Calculated properties

[HSE06 (on a learned potential's structures, which DFT didn't relax again where its forces were small, with any size correction from that potential's own relaxations, and in HSE06's lattice)] delafossite cuprous ferrite (R-3m): activation energy for copper migration by the vacancy mechanism along the most favourable path, calculated with HSE06 = 0.87 eV